tetragonal niobium monosulfide (space group I4_1md, No. 109); rSCAN; D(E) averaged from about 0.2 eV below to about 0.2 eV above EF: 0.545 states/eV per atom; avg. Fermi velocity vF: 4.723 10⁵ m/s
MnFe7 (space group I4/mmm), +5.4% shear strain between [100] and [001]; MEAM (force field); elastic strain energy: 12.45 meV atom⁻¹; shear stress σs: 6.277 GPa
cubic lithium hexahydridoplatinate(IV) (space group Fm-3m, No. 225), -2% uniaxial strain along [110]; vdW-DF-C09; average volume per atom: 8.0 Å3/atom
Pb3SnS4 (space group C2/c), -1% uniaxial strain along [001]; DFT (r2SCAN); average volume per atom: 26.1 Å3/atom
orthorhombic CoRu3NbTa3 (space group Amm2, No. 38), +1.5% shear strain between [100] and [001]; DFT (r2SCAN) (remark: doubtful: the average over energy may be far from the value at the Fermi level itself, and can even change the other way); D(E) averaged from about 0.2 eV below to about 0.2 eV above EF: 0.809 states/eV per atom
Cd2ZnS3 (space group P3m1); DFT (r2SCAN); B0: 65 GPa
ε-FeSi (space group P213), +3% uniaxial strain along [110], other dimensions held; AK13; calculated energy band gap: 0.27 eV [observed: unstrained FeSi (B20, P213): band gap = 0.06 eV (approximate value)]
hexagonal Zn2BaSi (space group P6_3/mmc, No. 194); PET-OMat-S (machine-learned potential); B0: 38 GPa
cubic germanium diphosphide (space group Pa-3, No. 205); rSCAN; enthalpy of formation: 0.08 eV/atom
GaVO4 (space group P2/c); DFT (PBEsol); median ħω of optical transitions: 4.114 eV
cubic AuPt3 (space group Pm-3m, No. 221); DFT (r2SCAN); average volume per atom: 15.8 Å3/atom
cubic Ni7Mn (space group Fm-3m, No. 225); DFT (PBEsol); total magnetic moment per atom: 0.97 Bohr magnetons per atom
tetragonal CuAgCa2S2F2 (space group P-4m2, No. 115); GW (G₀W₀@PBE); calculated energy band gap: 2.18 eV
baddeleyite-type titanium dioxide (space group P2_1/c, No. 14); DFT (r2SCAN); calculated energy band gap: 2.69 eV [observed: TiO2 (phase not stated): band gap = 3.3 eV]
tetragonal GaRuMn2N (space group P4/mmm, No. 123); DFT (LDA) (remark: doubtful: it includes the strain energy of another functional's geometry); enthalpy of formation: -0.17 eV/atom
tetragonal Ni4PdPt3 (space group P4mm, No. 99); PBEsol+SOC; total magnetic moment per atom: 0.43 Bohr magnetons per atom